t-phase (P42/nmc) Hf0.5Zr0.5O2 with Y and Sc dopants on 6.25% and 6.25% of the cation sites and compensating vacancies on 3.12% of the O sublattice (stress-free, one quasi-random Hf14Zr14Y2Sc2O62 cell) was studied in DFT-HSE06 (remark: not checked against measurements; the tetragonal cell is distorted, and is tetragonal only on average), where its average ion-clamped dielectric constant ε∞ equals 4.49.
a free-standing (101) slab of polar orthorhombic (Pca21) ZrO2 with 8 cation layers (polar axis c, with 3 H2O taken up on each face and 1 × (H⁺ taken off on the positive face and H⁺ added on the negative face) per 37 Å² cell) was studied in r²SCAN+rVV10 (remark: not checked against measurements), where its separation of cation layers 1 and 2 (layer 1 at the face with positive polarization charge) equals 1.654 angstrom, its separation of cation layers 2 and 3 (layer 1 at the face with positive polarization charge) equals 1.913 angstrom, its separation of cation layers 3 and 4 (layer 1 at the face with positive polarization charge) equals 1.791 angstrom, its separation of cation layers 4 and 5 (layer 1 at the face with positive polarization charge) equals 1.838 angstrom, its separation of cation layers 5 and 6 (layer 1 at the face with positive polarization charge) equals 1.821 angstrom and its separation of cation layers 6 and 7 (layer 1 at the face with positive polarization charge) equals 1.840 angstrom.
Within r²SCAN+rVV10 on rev-vdW-DF2 geometries, an ordered monolayer of the phosphonic acid C10H6F17O3P (R-PO(OH)2 → RPO3H* + ½ H2, R = 1H,1H,2H,2H-perfluorodecyl) on pristine (110) facet of Mo (2.86 molecules per nm², 1 per cell) (remark: not checked against measurements) is found to have an energy of reaction per attached molecule starting from the unfunctionalised substrate and the gas (negative if downhill) of -3.71 eV and a Φ_bare of 4.76 eV.
Within LAK + Boltzmann transport with a constant mean free path, Al2IrLi [Fm-3m, no. 225] (r2SCAN structure) (remark: not checked against measurements) is found to have a transverse Lorentz-force magnetoresistance Δρ/ρ (mean over three axes, B × MFP = 100 T nm) of 0.42 %, a transverse Lorentz-force magnetoresistance Δρ/ρ (mean over three axes, B × MFP = 1000 T nm) of 16 %, a longitudinal orbital magnetoresistance Δρ/ρ at Bℓ = 100 T nm, averaged over three axes of 0.29 % and a longitudinal orbital magnetoresistance Δρ/ρ at Bℓ = 1000 T nm, averaged over three axes of 11 %.
monoclinic (P21/c) ZrO2 with Ti on 6.25% of the cation sites (clamped to the polar phase's (111) plane at -2% biaxial strain, in its own lowest orientation, one quasi-random Zr30Ti2O64 cell) was studied in r²SCAN+rVV10 (remark: the monoclinic phase is strongly distorted), where its crystal volume per cation-sublattice site equals 34.55 Å^3 and its half the trace of the in-plane stress tensor (tensile positive) equals -2.7 GPa.
Ca-doped layered hexagonal ZnO (50% of cation sites, layers held flat) (stress-free, one quasi-random Zn24Ca24O48 cell) was studied in r²SCAN+rVV10, where its effective coordination number of Zn equals 4.0, its mean bond length at Zn sites equals 2.035 angstrom, its effective coordination number of Ca equals 4.8, its mean bond length at Ca sites equals 2.265 angstrom, its effective coordination number of O equals 4.1 and its mean bond length at O sites equals 2.134 angstrom.
Within PBEsol on r²SCAN geometries, Re_W in a-W2N (mean over sites) (remark: not checked against measurements; a learned potential made the glass; sites were chosen for an easy hop of the host's atom) is found to have an E_bind to an adjacent W vacancy (> 0 for attraction) of 0.06 eV, a hopping barrier to a neighbouring vacant W site of 1.86 eV and an Ea(vacancy hop) − Ea(W self-hop), from barrier difference minus vacancy binding of 0.22 eV.
Within rev-vdW-DF2 on r²SCAN+rVV10 geometries, the reaction Si-C + HF → Si-F + H-C of one molecule with one Si-C bond in amorphous SiOCN (hydrogen content 11 at.%, cell composition Si40O40N18C10H14) (at the bond with the lowest transition state found) (remark: barely checked against measurements; the glass is a bond-switching model; probably about 0.2 eV too low, to judge by coupled cluster on molecules) is found to have an activation energy Ea from the lowest-energy pre-reaction state at the bond of 1.26 eV.
Within DFT-r2SCAN, V_AlV_Re in Al6Re [Cmcm, no. 63] (remark: this method missed its lab check on diffusion in compounds; a lower path may exist; may depend on the cell's size; uses lower magnetic states in which it wasn't relaxed) is found to have an energy barrier for migration in the a direction, Em of 3.65 eV, an Ea for diffusion ∥ a, including the formation energy, stoichiometric material at 300 °C of 5.57 eV, a diffusion barrier along [100] with the lowest metastable state along the pathway as the energy zero of 3.10 eV, a migration energy Em (∥ b) of 3.65 eV, an activation energy for diffusion along b (formation + migration), stoichiometric crystal at 300 °C of 5.57 eV and a b-direction migration barrier Em (reference: lowest metastable intermediate on the path) of 3.10 eV.
Within rev-vdW-DF2, Sc adatom on a free-standing 1H-NbS2 monolayer with a V_S2 column vacancy (top and bottom S of the same column missing) (where it lands) (remark: the same calculation in r2SCAN+rVV10 missed its lab check) is found to have a magnitude of z relative to the sheet midplane of 2.30 angstrom.
Within PBE0-D3(BJ), the gas-phase reaction Ti(iBu)Cl3 → TiHCl3 + Me2C=CH2 (remark: not checked against measurements) is found to have a molar enthalpy of reaction, Δ_rH_m, at 298 K of 139.4 kJ mol⁻¹ and a reaction entropy at 298 K and 1 bar of 168 J/(mol K).
the reaction Rh(chd)* + O* → Rh(cyclo[CH2CHCHCHCHCH])* + OH* on Rh(211) (chd: 1,3-cyclohexadiene) was studied in harmonic transition-state theory on RPBE//rev-vdW-DF2, where its log10 of the forward rate coefficient in s⁻¹ per surface site at 200 °C, for unit coverages of the reactants equals 2.8, its log10 of the forward rate coefficient in s⁻¹ per surface site at 300 °C, for unit coverages of the reactants equals 4.7, its log10 of the forward rate coefficient in s⁻¹ per surface site at 400 °C, for unit coverages of the reactants equals 6.0 and its lg(k_rev/s⁻¹) at 300 °C, site-normalised, unit coverages equals 1.0.
Within transition-state theory on ωB97M-V//r²SCAN+rVV10, HfCl4 adsorbed on a full inhibitor layer of benzenethiol (bound by PhSH + OH* → C6H5S* + H2O; 4.2 per nm²) on amorphous HfO2 with 6.7 OH per nm² (1.19 nm² cell) (remark: not checked against measurements; one patch of a glass that a learned potential made; with estimated vibrations) is found to have a log10 of the molecular desorption rate constant in s⁻¹ at 150 °C of 9.4, a log10 of the molecular desorption rate constant in s⁻¹ at 250 °C of 11.1 and a log10 of the molecular desorption rate constant in s⁻¹ at 350 °C of 12.3.
gaseous RuF6⁻ (quartet, anion of: ruthenium hexafluoride) was studied in ωB97X-D3(BJ), where its center-to-ligand Ru-F separation equals 1.858 angstrom, its narrowest F–Ru–F angle equals 90 degrees and its widest F–Ru–F angle equals 180 degrees.
Within harmonic transition-state theory on r²SCAN+rVV10//rev-vdW-DF2, adsorbed NH3 + adsorbed F → adsorbed NH2 + adsorbed HF on Al-terminated RuAl(100) (remark: the same calculation in rev-vdW-DF2 missed its lab check on barriers) is found to have a lg(k_rev/s⁻¹) at 300 °C, site-normalised, unit coverages of 10.4.
Within HSE06 (relaxed in HSE06), O interstitial in amorphous In-Ga-O (In:Ga = 1:5) (at a site where it rests at charge 0 as a peroxide ion, with O bonded to Ga at 1.88 Å, In at 2.13 Å, and O bonded to Ga at 1.96 Å, Ga at 1.98 Å) (remark: a learned potential made the glass; not checked against measurements, and a related check on crystals missed; the RPA puts such levels lower in energy; one site in one model) is found to have a (0/-2) level's depth below the conduction band minimum of 1.32 eV.